Calculated properties

LAK gives Mg₂LaYPd₂Si₄ (space group C222, #21) a DOS within ~0.4 eV of EF of 0.234 states/eV per atom. rVV10 predicts that SnMo₄S₃Se₇ (space group P3m1, #156) has a DOS within ~0.4 eV of EF of 0.657 states/eV per atom, a Hill-averaged shear modulus GH of 25.88 GPa, a VRH Young's modulus of 65.03 GPa, an elastic constant C11 of 123.1 GPa, an elastic constant C12 of 21.31 GPa and an elastic constant C13 of 23.78 GPa. PBEsol gives LaLuZrGa2 (space group F222) a DOS within ~0.4 eV of EF of 1.057 states/eV per atom, a maximum zone-centre phonon frequency ω_max of the modelled cell of 221.0 cm⁻¹ and a ΔE_mix vs. I4/mmm LaLu₂Ga₂ and I4/mmm LaZr₂Ga₂ of 38.15 meV per atom. rMS-RPBEl predicts that PtAuAl₄ (space group P4/mmm, #123) (remark: doubtful) has a DOS within ~0.4 eV of EF of 0.387 states/eV per atom. LAK gives B2 RuAl (space group Pm-3m) a DOS within ~0.4 eV of EF of 0.742 states/eV per atom. LDA gives Hf₂NbC₃ (space group C2/m, #12) a DOS within ~0.4 eV of EF of 0.259 states/eV per atom. OFR2 gives HfZr₃Au₈ (space group Immm, #71) a DOS within ~0.4 eV of EF of 0.498 states/eV per atom. PBEsol gives Ir₂AgAuSn₈ (space group I4/mmm, #139) (shear strain of +6.75% between the [001] and [100] directions) a DOS within ~0.4 eV of EF of 0.433 states/eV per atom, a strain energy of 7.406 meV per atom and a shear stress τ of 1.452 GPa.